formula; space group; case; theory; remark; result
ScAl3O6; R-3, #148; -; LDA; -; atomic volume 9.5 Å³/atom
Mg3BaO4; Cmmm, #65; -; r²SCAN; -; E_f -2.55 eV atom⁻¹
hexagonal Na3P; P63/mmc, #194; -; LDA; -; calculated Eg (direct) 0.510 eV
Cu2ZnPbS2Se2; Fmm2; -; r²SCAN; -; density of electronic states g(E) within roughly 0.2 eV on either side of the Fermi level 0.279 states/eV per atom
TiAg3F7; R3m, #160; under uniaxial strain of -1% in the [11-20] direction; GGA-PBEsol; -; static dielectric constant 10.9
NbTa2Mo5; I4/mmm; -; rev-vdW-DF2; -; density of electronic states g(E) within roughly 0.2 eV on either side of the Fermi level 0.507 states/eV per atom
Cd2HgZnTe4; P3m1; -; GGA-PBEsol; without LO-TO splitting; maximum zone-center phonon frequency (no LO-TO splitting) 180 cm^-1
Mg4SrS3O2; Cm, #8; -; GGA-PBEsol; -; "hole effective mass (harmonic mean over directions) 0.757 m_e; maximum phonon frequency at Γ (simulation cell) 486.4 cm^-1"
Al2GaB2N5; R3m, #160; biaxial ε∥ = -1.5%, (0001) plane; HSE; -; calculated electronic band gap 3.58 eV
NbRuSi; P-6m2; on the lattice of NbRuGe; rev-vdW-DF2; -; "density of electronic states g(E) within roughly 0.2 eV on either side of the Fermi level 0.581 states/eV per atom; mean magnitude of the group velocity on the Fermi surface 5.034 10⁵ m/s"
AlInZnS4; I-4, #82; -; r2SCAN+D3(BJ)-ATM; doubtful: it includes the strain energy of another functional's geometry; E_f -1.07 eV atom⁻¹
SiC; C2/m, #12; -; r²SCAN; -; frequency of the lowest Γ-point optical mode (negative values denote imaginary frequencies) 229.9 cm^-1